First-principles data

crystal  space group  system  functional  remark  result
ordered InSe0.5S0.5  P-6m2  -  r2SCAN+D4  -  atomic volume 28 Å³/atom
Sn4HgSe2Te3  R3m  -  PET-OMAD-S (machine-learned potential)  -  elastic constant C11 56.40 GPa; elastic constant C12 45.58 GPa; elastic constant C13 40.35 GPa; elastic constant C33 59.15 GPa; elastic constant C44 -6.29 GPa
W4CoP  P4/mcc  -  PET-OMat-S (machine-learned potential)  -  lowest Γ-point phonon frequency excluding acoustic modes (imaginary reported as negative) 86.38 cm^-1
In2Ga3Al3As8  P3m1  biaxially strained by -2.4% in the (10-10) plane  HSE06  -  lattice constant c 26.25 Å; volumetric mass density 4.950 g/cc; average distance from each atom to its closest neighbor 2.446 Å; shortest Al–X distance (X in the first shell) 2.432 Å; longest Al bond length in the first coordination shell 2.481 Å
RbZnInCl6  P312  at the lattice parameters of CsZnInCl6  G0W0+BSE  -  E_B of the lowest-lying direct exciton 1.342 eV; energy of the lowest optically active exciton 5.426 eV; refractive index at 589 nm including excitonic effects 1.721
Li2InNiF8  Cmmm  -  r2SCAN  doubtful  reciprocal of the direction-averaged inverse hole effective mass 4.328 mₑ
Hf2SiGeO8  I-4m2  -  r2SCAN  -  bulk modulus 234 GPa
C4H4Cl2  P-1  at 1.5 GPa  r2SCAN+D3(BJ)  -  atomic volume 12 Å³/atom
BaCaHgAs2  Cmc2_1  -  PET-MAD-S 1.6 (machine-learned potential)  -  G_VRH 26.68 GPa; E_Hill 66.05 GPa; ν_H 0.238; aggregate compressional wave velocity V_P 3.542 km/s; S-wave velocity of the polycrystalline material 2.078 km/s; Debye temperature from elastic constants 224.9 K
RbRhS2  R3m  -  PBEsol  -  elastic constant C13 40.82 GPa; elastic constant C33 103.1 GPa; elastic constant C44 31.73 GPa; ν_H 0.280; aggregate compressional wave velocity V_P 4.857 km/s; S-wave velocity of the polycrystalline material 2.685 km/s
Sr2Au3AlSi4  P-4m2  -  SevenNet-l3i5 (machine-learned potential)  -  formation enthalpy -0.5 eV atom⁻¹
Ru3MoN2  P3m1  -  MS1  -  atomic volume 11 Å³/atom